crystal, space group, theory, lattice constant a [Å], c lattice constant [Å]
EuGeO9Si3, "P-6c2, #188", PBE+U, 6.551, 9.701